First-principles data

formula	space group	system	method	remark	result
HfO₂	Pca2₁	point defect Sr_{Hf}, charge -1, spin 1/2, about C1 symmetry, nucleus: Hf with 7 O at 2.02 to 2.27 Å, 4.0 Å from the atom with the most spin	DFT-HSE06	this charge is never the stable one; the electron may be partly the host's own	atomic spin population (Voronoi partitioning) 0.009 electrons; Np↑ − Np↓ in the atom's PAW sphere 0.002 electrons; integrated d spin density inside the atomic PAW sphere 0.004 electrons
3C-SiC	F-43m	B on Si's site next to B on Si's site, 3C polytype, charge -1, spin 1/2, about Cs symmetry, nucleus: C with 1 B at 1.67 Å and 2 Si at 1.87 Å, with the most spin	r2SCAN on HSE06 geometries	-	atomic spin population (Voronoi partitioning) 0.590 electrons
HfZrO4	Pc	F on O's site next to Sr on Hf's site, polar orthorhombic phase, Hf and Zr in alternate (001) planes, charge 0, spin 1/2, on the O site with 2 Hf and 1 Zr at a mean 2.11 Å, about C1 symmetry, nucleus: Hf with 7 O at 2.09 to 2.19 Å, 2.12 Å from the atom with the most spin	DD-PBE0 on HSE06 geometries	this charge is never the stable one; the defect's images may have set the spin's place	atomic spin population (Voronoi partitioning) -0.006 electrons